compound & method & result \\
\hline
PtSeS/WSSe van der Waals heterostructure & r2SCAN+rVV10 & binding energy Eb 16.4 meV Å⁻²; interface spacing 3.43 Å; interface dipole (ID) 0.161 eV \\
BiTeBr/TeO2 van der Waals heterostructure & r2SCAN+rVV10 & binding energy Eb 11.5 meV Å⁻²; interface spacing 3.09 Å; interface dipole (ID) -0.0110 eV \\
HfSe2/SiH van der Waals heterostructure & r2SCAN+rVV10 & binding energy Eb 8.68 meV Å⁻²; interface spacing 2.73 Å; interface dipole (ID) 0.0264 eV \\
WSSe/PdSe2 van der Waals heterostructure & r2SCAN+rVV10 & binding energy Eb 16.0 meV Å⁻²; interface spacing 3.39 Å; interface dipole (ID) -0.0665 eV \\
PbFI/BiTeCl van der Waals heterostructure & r2SCAN+rVV10 & binding energy Eb 9.07 meV Å⁻²; interface spacing 3.50 Å \\
MoSeS/PtSeTe van der Waals heterostructure & r2SCAN+rVV10 & binding energy Eb 16.3 meV Å⁻²; interface spacing 3.54 Å; interface dipole (ID) 0.196 eV \\
SnSe2 on MgAl2S4 & r2SCAN+rVV10 & binding energy Eb 12.2 meV Å⁻²; interface spacing 3.57 Å; interface dipole (ID) 0.0613 eV \\
MoTeS on WSSe & r2SCAN+rVV10 & binding energy Eb 18.0 meV Å⁻²; interface spacing 3.44 Å; interface dipole (ID) 0.124 eV \\